Simulation summary

Calculations on the titanium tantalum niobium carbide TiTa3Nb2C3 in P3m1, no. 156 with DFT (r2SCAN) yield a volume per atom of 13.8 Å3/atom.
Calculations on the magnesium scandium tantalum oxide Mg2ScTaO6 in R3, no. 146 (+1.5% biaxial strain in the (0001) plane, other dimensions held) with DFT-PBEsol (remark: without LO-TO splitting) yield a top zone-centre optical mode of 757 cm-1.
Calculations on ordered Mg0.5Hg0.25Zn0.25Te in Pmm2, no. 25 with DFT-PBEsol (remark: without LO-TO splitting) yield a top zone-centre optical mode of 261 cm-1.
With DFT (LDA), we obtain for L10 IrMn in P4/mmm (+5.4% shear strain between [110] and [001]) a magnetic moment per atom of 0.00 μ_B/atom.
Calculations on the Cr-In compound Cr4In in I4/m, no. 87 with hybrid DFT (HSE06) yield a bulk modulus K of 209 GPa.
Calculations on the La-Y-Au compound LaY4Au in P4/mmm, no. 123 with DFT-PBEsol yield a bulk modulus K of 47 GPa.
Calculations on NaTlSe2S in Cm with DFT (LDA) yield an E_form of -0.42 eV/atom.
Calculations on CaNiGeSi2 in I4mm, no. 107 with DFT (r2SCAN) yield a c-axis resistivity–mean free path product of 22.37 10⁻¹⁶ Ω m².
Calculations on Ag2LuGaSe2Te2 in C2, no. 5 with hybrid DFT (HSE06) yield a lowest zone-center optical phonon frequency (negative if imaginary) of 25.66 cm-1.
With r2SCAN+D3(BJ)+SOC, we obtain for BiSeBr (bismuth selenobromide) in P6_3mc, no. 186 (+2.25% biaxial strain in the (0001) plane) an E(ε) − E(0) of 6.041 meV atom⁻¹ and an avg. in-plane stress (+ = tension) of 1.325 GPa.
With hybrid DFT (HSE06), we obtain for WC-type NbN in P-6m2 (+2.4% shear strain between [11-20] and [0001]) (remark: without LO-TO splitting) a top zone-centre optical mode of 586 cm-1.
Calculations on the titanium molybdenum boride TiMo2B4 in Immm, no. 71 with DFT (r2SCAN) yield an electronic density of states near the Fermi level (within about 0.2 eV) of 0.349 states/eV per atom.
Calculations on the Ti-Rh-Zn compound TiRhZn in P-3m1, no. 164 with TM yield an electronic density of states near the Fermi level (within about 0.2 eV) of 0.512 states/eV per atom.
Calculations on the Mg-Sc-Pt compound MgScPt in Cmcm, no. 63 (-4.5% biaxial strain in the (001) plane, other dimensions held) with PET-OMat-S (machine-learned potential) yield an E(ε) − E(0) of 62.38 meV atom⁻¹ and an avg. in-plane stress (+ = tension) of -13.10 GPa.
With DFT-PBEsol, we obtain for 1T-tantalum diselenide in P-3m1, no. 164 (-1% uniaxial strain along [1-100]) an electronic density of states near the Fermi level (within about 0.2 eV) of 0.518 states/eV per atom and an avg. Fermi velocity v_F of 5.275 10⁵ m/s.
Calculations on the lanthanum platinum arsenide LaPt2As2 in I4/mmm, no. 139 with AM05 yield an E_form of -0.85 eV/atom.